Crystal & Symmetry & Case & experiment & Functional & Result \\
\hline
monoclinic ReAsTeO$_7$ & No. 7 & - & - & r²SCAN+rVV10 & formation energy from the elements -1.4 eV/atom \\
tetragonal tungsten monoboride & No. 141 & - & WB (β, orthorhombic Bf CrB-type, Cmcm): band gap 0 eV (metallic, no gap) & r2SCAN & calculated band gap 0.0 eV \\
Cd2RuCl6(011) slab & Pnnm & - & - & r²SCAN+rVV10 & surface energy per unit area 0.4 J m⁻² \\
tetragonal intermetallic LiRuAl$_2$ & No. 123 & - & - & r2SCAN & incompressibility 105 GPa \\
hexagonal cesium scandium selenide (CsScSe$_2$) & No. 194 & neutral vacant Se site & - & r²SCAN+rVV10 & net magnetic moment of the vacancy supercell relative to the pristine supercell 1.02 Bohr magnetons \\
tetragonal Ba$_2$Sr(O$_2$)$_3$ & No. 139 & - & - & HSE06 & calculated smallest valence-to-conduction band separation at the same k-point 3.98 eV; calculated E$_{gap}$ with SO coupling 3.97 eV \\
cubic calcium hafnium oxide (Ca$_6$HfO$_8$) & No. 225 & - & - & an optimally tuned hybrid with spin-orbit coupling & calculated band gap 7.0 eV \\
orthorhombic IrPd$_2$Sb$_2$Te & No. 62 & - & - & r2SCAN & magnetic moment 0.0 μB per atom \\
orthorhombic Li$_2$CdGeSe$_4$ & No. 31 & - & - & r²SCAN+rVV10 & average volume per atom 24 A^3/atom \\
orthorhombic ordered Mg$_{0.5}$Zn$_{0.5}$O & No. 33 & - & - & r2SCAN & density ρ 4.28 g cm⁻³; energy relative to the most stable decomposition products 52 meV atom⁻¹; atomisation energy per atom 4.47 eV/atom \\
NaLiLa4Co2O12 & P21/c & - & - & r2SCAN & density ρ 6.33 g cm⁻³; energy relative to the most stable decomposition products 25 meV atom⁻¹; atomisation energy per atom 5.63 eV/atom \\
BaTi2O5 & Pnma & - & - & r2SCAN & formation energy from the elements -3.3 eV/atom \\